DFT results

crystal & functional & remark & ΔE$_{diss}$(0 K) [eV] \\
\hline
gas-phase dissociation ZrCpBr3 → ZrCpBr2 + Br & r2SCAN-D4//ωB97X-D3(BJ) & not checked against measurements & 4.08 \\
loss of NH$_{2}$ from CoF$_{2}$(NH$_{2}$) to give CoF$_{2}$ in the gas phase & PBE0-D3(BJ)//ωB97X-D3(BJ) & not checked against measurements & 1.66 \\